Compound	Case	Theory	Remark	Initial-state In 1s binding energy relative to the average for indium in the defect-free film [eV]	Change in the atom's initial-state In 1s binding energy on introducing the defect [eV]
a-InGaZnO4	In atom (bonded to 6 O; 3.94 Å from the defect) at an O vacancy holding one H (charge +1; as H on metal; the missing O was bonded to 1 In and 3 Zn; nearest metals Zn at 1.9 Å, Zn at 2.0 Å, In at 2.0 Å, Zn at 2.8 Å and Zn at 3.3 Å)	DFT (r2SCAN)	not checked against measurements; a learned potential made the glass; includes a lasting rearrangement of the glass; without the cell's charged background, about 0.2 eV higher per unit of positive charge; with the core hole its sign may differ	-0.29	-0.06